First-principles data

- FeCo4 intermetallic [C2/m], (100) surface, 3.6 Å film: EAM (force field) E_surf 2.20 J/m^2
- RuCoSi2 [P21], (100) surface, 9.2 Å film: PBE E_surf 2.34 J/m^2
- WMo2 intermetallic [Fmmm], (001) surface, 20.0 Å film: LDA (remark: doubtful: it includes the strain energy of another functional's geometry) E_surf 3.33 J/m^2
- wurtzite-derived beta-CuGaO2, (100) surface, 8.0 Å film: r²SCAN E_surf 0.87 J/m^2
- ordered Zr0.5Ti0.5Si [Pmn21], (100) surface, 5.6 Å film: PBE E_surf 1.81 J/m^2
- CaB6 [Pm-3m], (110) surface, 14.6 Å film: PBEsol E_surf 3.12 J/m^2
- ThRhSi3 [I4mm], (100) surface, 8.5 Å film: LDA (remark: doubtful: it includes the strain energy of another functional's geometry) E_surf 1.54 J/m^2
- copper zirconium phosphide (Cu2ZrP2) [P-3m1], (0001) surface, 18.2 Å film: WC (remark: doubtful: it includes the strain energy of another functional's geometry) E_surf 0.79 J/m^2